vdW-DF3-opt2 gives the cobalt tantalum silicide Co2TaSi2 (space group I4/mmm, No. 139) a density of states within about 0.2 eV of the Fermi level of 0.498 states/eV per atom.